Computed values

With r2SCAN on HSE06 geometries, we obtain for the Mn_Ga–In_Ga pair in GaN (charge +2, spin 1, about C1 symmetry, nucleus: Ga with 4 N at 1.92 to 2.05 Å, 3.19 Å from the atom with the most spin) (remark: the isotropic part lacks core polarization; in a test radical the isotropic part was over 25% off the all-electron value) an A_iso(⁶⁹Ga) of 26.8 MHz and a ⁶⁹Ga anisotropic hyperfine parameter b (A∥ = a + 2b) of 2.25 MHz.